Simulation summary

When YMgO in Cmce, orthorhombic is calculated with r²SCAN, the spectral width of the transparent region above the lowest plasmon frequency is 0.15 eV, the photon-energy span of the hyperbolic band is 1.29 eV, the chroma C* is 1, the lightness L* is 87, the CIE a* is 0.00 and the b* value is 0.0. When SrRu2O8 in R-3, rhombohedral is calculated with r²SCAN, the spectral width of the transparent region above the lowest plasmon frequency is 2.01 eV, the photon-energy span of the hyperbolic band is 0.00 eV, the chroma C* is 11, the lightness L* is 51, the CIE a* is 3 and the b* value is -11. When ScNb2O6 in P2_1/c, monoclinic is calculated with r²SCAN, the spectral width of the transparent region above the lowest plasmon frequency is 2.40 eV, the photon-energy span of the hyperbolic band is 0.05 eV, the chroma C* is 12, the lightness L* is 36, the CIE a* is -5 and the b* value is -11. When HgSbP in R3m, rhombohedral is calculated with r²SCAN, the spectral width of the transparent region above the lowest plasmon frequency is 0.60 eV, the photon-energy span of the hyperbolic band is 0.00 eV, the chroma C* is 4, the lightness L* is 75, the CIE a* is -3 and the b* value is -2. When HfTi2N3 in Immm is calculated with r²SCAN, the spectral width of the transparent region above the lowest plasmon frequency is 0.00 eV, the photon-energy span of the hyperbolic band is 0.00 eV, the chroma C* is 48, the lightness L* is 89, the CIE a* is -6 and the b* value is 47. We ran r2SCAN+rVV10 on Pr3SbTe2 in C2/m, monoclinic and found that its spectral width of the transparent region above the lowest plasmon frequency is 0.00 eV, its photon-energy span of the hyperbolic band is 0.00 eV, its chroma C* is 12, its lightness L* is 56, its CIE a* is -7 and its b* value is -10. We ran r2SCAN+rVV10 on SrY2O2 in I4/mmm, tetragonal and found that its spectral width of the transparent region above the lowest plasmon frequency is 0.00 eV, its photon-energy span of the hyperbolic band is 0.00 eV, its chroma C* is 39, its lightness L* is 73, its CIE a* is -10 and its b* value is 38. When Sc5AsSe5 in C2/m, monoclinic is calculated with r²SCAN, the spectral width of the transparent region above the lowest plasmon frequency is 0.00 eV, the photon-energy span of the hyperbolic band is 0.00 eV, the chroma C* is 11, the lightness L* is 56, the CIE a* is -2 and the b* value is -11. We ran r2SCAN+rVV10 on Ca5Au2 in C2/c, monoclinic and found that its spectral width of the transparent region above the lowest plasmon frequency is 0.00 eV, its photon-energy span of the hyperbolic band is 0.00 eV, its chroma C* is 2, its lightness L* is 85, its CIE a* is -2 and its b* value is 1. We ran r²SCAN on YZr2N3 in I4/mmm, tetragonal and found that its spectral width of the transparent region above the lowest plasmon frequency is 0.17 eV, its photon-energy span of the hyperbolic band is 0.00 eV, its chroma C* is 79, its lightness L* is 88, its CIE a* is -7 and its b* value is 79. We ran r²SCAN on La3P2Te in C2/m, monoclinic and found that its spectral width of the transparent region above the lowest plasmon frequency is 0.59 eV, its photon-energy span of the hyperbolic band is 0.00 eV, its chroma C* is 3, its lightness L* is 62, its CIE a* is -3 and its b* value is 1. We ran r²SCAN on Sc3Se2S in Immm, orthorhombic and found that its spectral width of the transparent region above the lowest plasmon frequency is 0.00 eV, its photon-energy span of the hyperbolic band is 0.17 eV, its chroma C* is 50, its lightness L* is 75, its CIE a* is 2 and its b* value is 50. We ran r²SCAN on Ca3CuON2 in P4/mmm, tetragonal and found that its spectral width of the transparent region above the lowest plasmon frequency is 1.49 eV, its photon-energy span of the hyperbolic band is 0.42 eV, its chroma C* is 16, its lightness L* is 44, its CIE a* is -5 and its b* value is -15. We ran r²SCAN on Sc3AlO in Pm-3m, cubic and found that its spectral width of the transparent region above the lowest plasmon frequency is 0.00 eV, its photon-energy span of the hyperbolic band is 0.00 eV, its chroma C* is 4, its lightness L* is 81, its CIE a* is -3 and its b* value is 3. When Sc3Hf5N8 in R-3m is calculated with r²SCAN, the spectral width of the transparent region above the lowest plasmon frequency is 0.27 eV, the photon-energy span of the hyperbolic band is 0.00 eV, the chroma C* is 47, the lightness L* is 96, the CIE a* is -15 and the b* value is 45. When Sc2ZrN3 in Immm, orthorhombic is calculated with r²SCAN, the spectral width of the transparent region above the lowest plasmon frequency is 0.62 eV, the photon-energy span of the hyperbolic band is 0.00 eV, the chroma C* is 58, the lightness L* is 37, the CIE a* is 54 and the b* value is -21.